Simulation summary

1. loss of one H atom from adsorbed CH3CHC(O)CHCCHCHCH to the Ru(0001) surface, leaving CH3CHC(O)CHCCHCHC* and H*: RPBE//rev-vdW-DF2 (remark: not checked against measurements) ΔrE for separately adsorbed species -0.26 eV
2. the reaction CH3CHCH* → CH3CCH* + H* on Mo(111): RPBE//rev-vdW-DF2 (remark: not checked against measurements) ΔrE for separately adsorbed species -0.37 eV
3. SiOCH, modeled as methylated amorphous SiO2 with 2.8 Si-CH3 and 1.4 OH per nm², reaction O-H* + Si(nPr)Cl3 → O-Si(nPr)Cl2* + HCl (Si(nPr)Cl3 = trichloro(propyl)silane), 1.45 nm² cell: r2SCAN+rVV10 (remark: not checked against measurements; one patch of a glass that a learned potential made; the slab may have a lower form) reaction energy with the products still adsorbed, referenced to the separated reactants -0.88 eV, overall reaction energy, separated reactants to separated products -0.58 eV, product desorption energy 0.30 eV